Crystal & Symmetry & System & Functional & Result \\
\hline
As3 In8 P1 Sb4 & No. 6 & - & r2SCAN & lattice constant a 6.289 Å; b lattice parameter 4.458 Å; unit-cell edge length c 17.89 Å \\
Al4 Mn1 Pd3 & No. 123 & - & PBEsol & lattice constant a 2.967 Å; unit-cell edge length c 12.35 Å \\
Ca1 Ge1 Pd1 Zn2 & No. 5 & - & r2SCAN & lattice constant a 5.980 Å; b lattice parameter 10.41 Å; unit-cell edge length c 4.195 Å \\
antiperovskite TlCa$_3$N & - & - & r2SCAN & lattice constant a 4.916 Å \\
Ag6 Al1 In1 & No. 148 & - & r2SCAN & lattice constant a 7.726 Å; unit-cell edge length c 8.475 Å \\
barium stannate (BaSnO$_{3}$) & No. 140 & N$_\text{O}$ (site 2 of 2), 1 of 18 replaced & PBEsol & lattice constant a 5.844 Å; unit-cell edge length c 8.276 Å; mean distance between the dopant and its 2 nearest neighbours 2.081 Å; lattice volume change on a per-atom basis 0.694 % \\
Cd1 S2 Sn1 & No. 186 & - & HSE06 & lattice constant a 4.040 Å; unit-cell edge length c 15.12 Å; volumetric mass density 4.588 g cm⁻³; ⟨d$_{NN}$⟩ 2.593 Å; separation of the closest pair of atoms 2.522 Å \\
nickel manganite (NiMn$_{2}$O$_{4}$) & No. 74 & - & r2SCAN & lattice constant a 5.804 Å; b lattice parameter 5.922 Å; unit-cell edge length c 8.430 Å \\